Simulation summary

| Formula | Space group | Case | Method | Mean specific surface energy [J/m2] | Average tensile surface stress (τ11 + τ22)/2 [N/m] |
|---|---|---|---|---|---|
| hexagonal C1 Ga1 Nb1 Ti1(10-11) slab | P-6m2 | terminated by a half-occupied layer of C, with Ga and Nb beneath and, on the other side, terminated by a half-occupied layer of C, with Ga and Ti beneath | r²SCAN | 2.33 | 1.4 |